Task: estimate the r2SCAN meta-GGA result for tetragonal AgZn₂AlTe₄(110) in I-42m.
Answer: surface energy γ 0.32 J m⁻²

Task: estimate the r²SCAN+rVV10 result for orthorhombic BaAc₂GeSe₂(013) in Pmma.
Answer: surface energy γ 0.62 J m⁻²

Task: estimate the r²SCAN+rVV10 result for tetragonal Cs₂Cd₆S₇(100) in P-42₁m.
Answer: surface energy γ 0.43 J m⁻²

Task: estimate the r²SCAN+rVV10 result for the (100) surface of orthorhombic stannous tungstate (SnWO₄) in Pbcn.
Answer: surface energy γ 0.39 J m⁻²

Task: estimate the GGA-PBEsol result for the (100) surface of NaSr3O3F in I-43m.
Answer: surface energy γ 0.47 J m⁻²

Q: What does r2SCAN meta-GGA give for tetragonal La₁₅CuO₂₄(101) in I4/m (remark: may be polar)?
A: The surface energy γ is 1.01 J m⁻².

Q: What does r2SCAN meta-GGA give for rhombohedral MgPtAl₂O₆(10-17) in R3 (remark: may be polar)?
A: The surface energy γ is 1.79 J m⁻².

Q: What does r2SCAN meta-GGA give for the (001) surface of SrCa2Ru2Al2B in P4/mmm?
A: The surface energy γ is 0.41 J m⁻².